formula & space group & experiment & theory & remark & longitudinal speed of sound in a polycrystal [km/s] & transverse speed of sound in a polycrystal [km/s] & elastic Debye temperature [K] \\
\hline
LiFe3C & Pm-3m & - & SevenNet-0 (machine-learned potential) & - & 6.482 & 3.543 & 530.0 \\
cubic MnCoPtAl & F$\bar{4}$3m & - & SevenNet-0 (machine-learned potential) & - & 4.458 & 1.317 & 187.9 \\
cubic Ra$_2$SrPtO$_6$ & Fm$\bar{3}$m & - & PET-MAD-S 1.6 (machine-learned potential) & - & 4.431 & 2.362 & 309.9 \\
orthorhombic Nb$_3$V$_2$W$_3$ & Cmmm & - & GGA-PBEsol & - & 5.000 & 2.149 & 288.9 \\
AlN & F-43m & AlN (P63mc): Debye temperature 988 K (300 K); AlN (wurtzite, P63mc): longitudinal speed of sound 10127 m/s, transverse speed of sound 6333 m/s & PET-OMat-S (machine-learned potential) & - & 10.58 & 6.268 & 939.0 \\
triclinic ordered Al$_{0.25}$Ga$_{0.75}$P$_{0.25}$As$_{0.5}$Sb$_{0.25}$ & P1 & - & GFN1-xTB (tight binding) & - & 4.648 & 2.493 & 287.0 \\
NbMnRuIr & F-43m & - & SevenNet-l3i5 (machine-learned potential) & - & 4.882 & 1.690 & 230.9 \\
monoclinic ordered NbRhAs$_{0.5}$P$_{0.5}$ & P2$_1$/m & - & GGA-PBEsol & - & 6.108 & 3.029 & 414.8 \\
InAl2GaP3Sb & Pm & - & GGA-PBEsol & - & 5.438 & 3.025 & 349.8 \\
tetragonal MnNiCu$_2$ & I4/mmm & - & GGA-PBEsol & - & 5.483 & 2.801 & 414.6 \\
spinel CdAl$_2$O$_4$ & Fd$\bar{3}$m & - & HSE & - & 7.574 & 3.810 & 580.6 \\
tetragonal ordered Hf$_2$Mo$_{0.5}$W$_{0.5}$Si$_2$ & P4/m & - & GGA-PBEsol & - & 5.592 & 3.308 & 430.4 \\
triclinic Zn$_3$CdHg$_2$S$_6$ & P1 & - & GGA-PBEsol & - & 4.200 & 2.046 & 244.5 \\
cubic Cr$_2$CoGe & F$\bar{4}$3m & - & MACE-MPA-0 (machine-learned potential) & - & 5.765 & 2.815 & 413.2 \\
Zn4Si3GeO12 & P-1 & - & GGA-PBEsol & - & 8.532 & 4.772 & 772.7 \\
Rb3LuSc2Po6 & C2/m & - & GGA-PBEsol & doubtful: it relaxed to a cell whose proportions differ from the given one's by over 8% & 2.704 & 1.547 & 154.8 \\
half-Heusler TiNiGe & F-43m & - & GGA-PBEsol & - & 6.443 & 3.660 & 495.9 \\
tetragonal Ti$_3$VMo$_4$Pd$_4$ & I4mm & - & GGA-PBEsol & - & 5.845 & 2.993 & 405.5 \\
monoclinic Cr$_2$CuAgSbS$_6$ & C2 & - & r²SCAN & - & 4.400 & 1.950 & 233.6 \\
monoclinic NbCrTe$_5$ & P2$_1$/m & - & GGA-PBEsol & - & 2.959 & 1.653 & 184.7 \\
tetragonal ordered Hf$_{0.5}$Ti$_{0.5}$Ni$_4$ & P4/m & - & GGA-PBEsol & - & 5.466 & 2.607 & 384.9 \\
TaTiNi10 & C2/m & - & GGA-PBEsol & - & 5.963 & 3.109 & 463.0 \\
Cs3RbSr4Sb4 & I4mm & - & GGA-PBEsol & - & 2.536 & 1.339 & 124.6 \\
monoclinic Al$_6$SbPAs$_4$ & Cm & - & PET-OMAD-S (machine-learned potential) & - & 5.589 & 3.129 & 362.6 \\
cubic NbNiSn & F$\bar{4}$3m & - & MACE-MPA-0 (machine-learned potential) & - & 5.702 & 3.057 & 388.5 \\
monoclinic Sr$_2$YScAu$_4$Zn$_4$ & C2/m & - & r²SCAN & - & 3.318 & 1.527 & 182.2 \\
InAl2Ga2BP6 & Cm & - & MACE-MPA-0 (machine-learned potential) & - & 6.265 & 3.370 & 411.0 \\
hexagonal HfScNbB$_6$ & P$\bar{6}$m2 & - & GGA-PBEsol & - & 8.939 & 5.815 & 898.4 \\
tetragonal CoPt & I4$_1$/amd & - & GGA-PBEsol & - & 4.878 & 2.498 & 354.6 \\
cubic Mn$_2$FeGe & F$\bar{4}$3m & - & r²SCAN & doubtful & 4.784 & 1.973 & 285.6 \\
orthorhombic FeCo$_5$Ni$_{12}$ & Cmmm & - & GGA-PBEsol & - & 6.449 & 3.543 & 538.0 \\
monoclinic Mn$_2$Fe$_3$Co$_2$ & C2/m & - & GGA-PBEsol & - & 6.382 & 3.386 & 510.4 \\